We ran r2SCAN+rVV10 on BaGeSiS4 [P21/m, monoclinic] (calculated at 600 K) and found that its lattice thermal conductivity κ_L is 1.1 W m⁻¹ K⁻¹, its lattice thermal conductivity κ_l in the absence of isotopic disorder is 1.1 W m⁻¹ K⁻¹, its lattice thermal conductivity including grain-boundary scattering (100 nm grains) is 0.88 W m⁻¹ K⁻¹, its thermal diffusivity α (lattice only) is 0.67 mm²/s, its volumetric heat capacity at constant volume is 1.57 MJ/(m³ K) and its anharmonic phonon line width in % of frequency (heat-capacity-weighted average) is 6.2.